Calculated properties

Formula & System & Theory & Remark & Initial-state Zn 1s binding-energy shift (relative to its element's mean in the defect-free film) [eV] & Initial-state Zn 1s binding-energy shift (relative to the same atom without the defect) [eV] \\
\hline
amorphous InGaZnO4 & Zn atom (bonded to 5 O; to 4 O without the defect; 3.76 Å from the defect) at interstitial H (charge +1; as a hydroxyl; nearest metals Zn at 2.3 Å, In at 2.5 Å, In at 2.6 Å, Ga at 2.8 Å and Zn at 3.0 Å) & r²SCAN & not checked against measurements; a learned potential made the glass; without the cell's charged background, about 0.2 eV higher per unit of positive charge; with the core hole its sign may differ & 0.14 & 0.21 \\